First-principles data

orthorhombic Pd₂B(101) on a rhombohedral CaPdF₆(011̄2) substrate was studied in r2SCAN+rVV10 (remark: this method failed a lab check: work of separation), where its W_sep equals 1.89 J m⁻². tetragonal xenon difluoride (110) on a cubic gallium nitride (110) substrate was studied in r2SCAN+rVV10, where its W_sep equals 1.33 J m⁻², its minimum interfacial distance equals 1.79 Å and its interfacial dipole equals 0.421 eV. Within r2SCAN+rVV10, R-3 CaPtF6(01-12) on P-4m2 InGaP2(100) [zincblende (110)] is found to have a W_sep of 0.550 J m⁻², a minimum interfacial distance of 2.29 Å and an interfacial dipole of -0.00477 eV. Within r2SCAN+rVV10, cubic cobalt aluminide (110) on a hcp erbium(0001) substrate is found to have a W_sep of 3.51 J m⁻², a minimum interfacial distance of 2.60 Å and a contact potential difference of 1.62 eV. Within r2SCAN+rVV10, orthorhombic LaAsTe(100) on a hexagonal cadmium selenide (101̄0) substrate is found to have a W_sep of 0.800 J m⁻², a minimum interfacial distance of 2.62 Å and an interfacial dipole of -1.97 eV. Within r2SCAN+rVV10, bcc sodium(110) on a hexagonal Ta₄AlC₃(0001) substrate is found to have a W_sep of 1.43 J m⁻², a minimum interfacial distance of 3.11 Å and a contact potential difference of -1.97 eV. orthorhombic gadolinium aluminate (001) on a tetragonal strontium peroxide (001) substrate was studied in r2SCAN+rVV10, where its W_sep equals 0.829 J m⁻², its minimum interfacial distance equals 2.35 Å and its interfacial dipole equals 1.55 eV. orthorhombic dimolybdenum carbide (010) on a c-BN(110) substrate was studied in r2SCAN+rVV10 (remark: this method failed a lab check: work of separation), where its W_sep equals 2.39 J m⁻². Within r2SCAN+rVV10, monoclinic Co₂Al₉(001) on a cubic neodymium monoselenide (100) substrate is found to have a W_sep of 1.87 J m⁻², a minimum interfacial distance of 2.34 Å and a contact potential difference of 2.05 eV. bcc cesium(100) on a cubic lutetium monosulfide (100) substrate was studied in r2SCAN+rVV10, where its W_sep equals 0.277 J m⁻², its minimum interfacial distance equals 3.65 Å and its contact potential difference equals -0.325 eV. Within r2SCAN+rVV10, cubic lanthanum(100) on a pyrite cobalt disulfide (100) substrate is found to have a W_sep of 5.46 J m⁻², a minimum interfacial distance of 2.63 Å and a contact potential difference of -2.11 eV. tetragonal lanthanum copper oxyselenide (102) on a trigonal CaMg₂Sb₂(0001) substrate was studied in r2SCAN+rVV10, where its W_sep equals 0.888 J m⁻², its minimum interfacial distance equals 1.99 Å and its interfacial dipole equals -0.208 eV. Within r2SCAN+rVV10, I41/a SrWO4(101) on Pnma SrCaSn(101) is found to have a W_sep of 1.19 J m⁻², a minimum interfacial distance of 2.48 Å and an interfacial dipole of -1.74 eV. Within r2SCAN+rVV10, WC-type molybdenum phosphide (0001) on a monoclinic AlWO₄(201̄) substrate (remark: this method failed a lab check: work of separation) is found to have a W_sep of 1.91 J m⁻². tetragonal CuMnAs(001) on an orthorhombic antimony trisulfide (100) substrate was studied in r2SCAN+rVV10 (remark: this method failed a lab check: work of separation), where its W_sep equals 1.74 J m⁻². monoclinic gallium(III) selenide (010) on a chalcopyrite magnesium germanium phosphide (110) substrate was studied in r2SCAN+rVV10, where its W_sep equals 1.32 J m⁻², its minimum interfacial distance equals 2.29 Å and its interfacial dipole equals -0.314 eV. Within r2SCAN+rVV10, orthorhombic zirconium pentatelluride (010) on a cubic aluminum arsenide (111)A substrate (remark: this method failed a lab check: work of separation) is found to have a W_sep of 0.547 J m⁻². the silver(001)–tellurium dioxide (100) interface was studied in r2SCAN+rVV10 (remark: this method failed a lab check: a work of adhesion's change between two substrates), where its W_sep equals 0.470 J m⁻², its work of adhesion (capped at twice the metal surface energy) equals 0.465 J m⁻² and its Young–Dupré contact angle equals 130 °. Within r2SCAN+rVV10, fcc platinum(100) on a tetragonal PaAs₂(001) substrate is found to have a W_sep of 4.03 J m⁻², a minimum interfacial distance of 2.66 Å and a contact potential difference of 1.19 eV. cubic indium arsenide (110) on a cubic cadmium sulfide (110) substrate was studied in r2SCAN+rVV10, where its W_sep equals 1.24 J m⁻², its minimum interfacial distance equals 2.55 Å and its interfacial dipole equals -0.277 eV. Cu3Au-type PaIr₃(100) on a B2 VTc(100) substrate was studied in r2SCAN+rVV10, where its W_sep equals 7.44 J m⁻², its minimum interfacial distance equals 2.59 Å and its contact potential difference equals 1.30 eV. Within r2SCAN+rVV10, fcc thorium(111) on a 4H silicon carbide (0001)A substrate (remark: this method failed a lab check: work of separation) is found to have a W_sep of 4.47 J m⁻². P6/mmm ThNi2(0001) on R-3m Sr3P2O8(0001) was studied in r2SCAN+rVV10 (remark: this method failed a lab check: work of separation), where its W_sep equals 0.688 J m⁻². tetragonal tin(100) on a cubic cobalt monosilicide (100) substrate, coincidence cell 3 was studied in r2SCAN+rVV10, where its W_sep equals 1.92 J m⁻², its minimum interfacial distance equals 2.59 Å and its contact potential difference equals -0.483 eV.